1. non-crystalline Ga-Zn oxide of metal composition Ga:Zn = 2:1, O atom (bonded to 2 Ga and 1 Zn; 2.76 Å from the defect) at an O vacancy (charge 0; the missing O was bonded to 3 Ga; nearest metals Ga at 1.4 Å, Ga at 2.2 Å, Ga at 2.8 Å, Zn at 3.3 Å and Ga at 3.3 Å): LAK on r²SCAN geometries (remark: such values missed their lab check; a learned potential made the glass) ¹⁷O C_Q 5.90 MHz
2. GaP in F-43m, S on P's site at the Ga core of the 30° Shockley partial, Burgers vector 1/6⟨112⟩, line along ⟨110⟩, glide plane (111), core structure: glide set, with its core atoms paired along the line, one defect per 15.4 Å of line: r2SCAN shortest interatomic distance from S in the bulk crystal (charge state +1) 2.45 Å, Löwdin atomic charge on S in the bulk (q = +1) -0.10 e
3. uncovered (10-10) surface of hexagonal wurtzite-type ZnO, ordered monolayer of the phosphonic acid C11H26NO3P (R-PO(OH)2 → RPO3H* + H*, R = 11-aminoundecyl, H* on a surface anion), Γ = 2.98 molecules nm⁻², 1/cell: BEEF-vdW on rev-vdW-DF2 geometries (remark: this kind of calculation missed its lab check; such changes were mostly too negative) ΔWF upon coating (vacuum-level offset, band bending not included) -1.24 eV
4. near-interface Si-O bond in HfO2/SiO2 on Si0.75Ge0.25(001) strained to the Si lattice, 1.7 Å into the amorphous SiO2 from interface 1, the upper (001) face of Si0.75Ge0.25 against SiO2, total charge 0, reaction: among the atoms of Si-O + H2, a step that breaks Hf-H and H-H and forms O-H and Si-H: r2SCAN (remark: one path at one site in one model; not checked against measurements) total-energy change from initial to final state 2.02 eV
5. SiGe (F-43m) with Be on 3.12% of the Ge sites (7.3×10²⁰ cm⁻³), ordered alloy, periodic array of neutral dopants, at the undoped r2SCAN lattice, no spin-orbit coupling: r2SCAN (remark: the same calculation in HSE06 missed its lab check) optical effective mass of the valence-band holes 0.351 m0, ω_p (unscreened) 2.40 eV
6. cathodic half-reaction converting [CuF2(H2O)4]⁺ to neutral [CuF2(H2O)4] in aqueous media: ωB97M-V/SMD//B3LYP-D4 with 12 explicit outer waters (remark: the method's mean absolute error on like measurements is 0.19 V; a species often fell apart among outer waters; a structure keeps a stray imaginary mode) standard half-cell reduction potential versus SHE 2.61 V
7. one O atom on a free-standing h-BN sheet, one layer thick, with a Stone–Wales bond-rotation defect, saddle-point configuration for permeation, upper denotes one of the optimized defect's two different faces: HSE06-D3(BJ) on r²SCAN+rVV10 geometries (remark: bonds of the sheet break open; the atom heals the defect) calculated HOMO–LUMO gap at the Γ point in a periodic sheet of 72 atoms 4.90 eV
8. Hf0.5Zr0.5O2:Y,H (P21/c monoclinic) with 6.25% cation-site Y and 3.12% anion-site H, σ = 0, single SQS configuration, Hf15Zr15Y2O62H2: HSE06 on r²SCAN+rVV10 geometries (remark: not checked against measurements) highest occupied electronic level measured from that of the polar Pca2_1 structure, with energies lined up at the anions -0.02 eV, anion-aligned conduction band edge, with the polar Pca21 phase's conduction band edge as zero -0.19 eV
9. 3R-MoS2 in R3m, no. 160, Sc atom occupying a Mo lattice site, optimal growth conditions for doping, Sc at -5.54 eV and Mo at -2.97 eV on a chemical-potential scale where the pure elements are 0: r²SCAN+rVV10 with HSE06 band edges (remark: an unsure finite-size correction; not checked against measurements) formation energy E_f of the defect with charge -3 for a Fermi level at the top of the valence band 5.21 eV
10. reaction ZrCp2Cl* + AlH3Cl* → ZrHCp2Cl* + AlH2Cl* on Al-terminated D023-ZrAl3(110): RPBE//rev-vdW-DF2 (remark: this method puts whole depositions too far uphill) Δ_rE for separately adsorbed species -0.61 eV
11. parallel bilayer MoSi2N4, AbBcBbA BcCaCcB → AbBcBbA CaAbAaC sliding, under +2% biaxial strain, stacking listed bottom to top, anions in uppercase: rev-vdW-DF2 (remark: not checked against measurements) in-plane lattice constant held at that of the equally strained single layer 2.962 Å, change in the potential step ΔV = V(vacuum above) − V(vacuum below) -338.7 mV, 2D switchable OOP polarization (half the absolute change in dipole moment per area) 1.500 pC/m, maximum lateral force per unit area during interlayer sliding 518 MPa, single-layer 2D elastic constant C11 475.3 N/m, single-layer 2D elastic constant C12 120.3 N/m
12. silicon (100)-(2×1) with a single chlorine on each dimer atom, etch step (*Ge)SiCl3 + *Si-Cl → *Ge-*Si + SiCl4(g), where the two that stay were already bonded before the step (SiCl4 leaving, with a neighbour's Cl; once the site has reacted with 2 Cl2; Ge in place of two of the site's Si neighbours), surface unit cell of 1.18 nm²: RPBE//r²SCAN+rVV10 (remark: r2SCAN+rVV10 missed its lab check on desorption; a better way to the gas may need less; includes the strain of a crowded layer) reaction energy of the product desorption step -0.89 eV